Calculated properties

aqueous conversion of [Cu(H2O)6]²⁺ (octahedral, doublet) to [Cu(H2O)5]²⁺ (square pyramidal, doublet), balanced by liquid water by ωB97M-V/SMD//B3LYP-D4 with no outer waters (remark: not checked against measurements) => standard Gibbs energy change at 25 °C 5.5 kJ/mol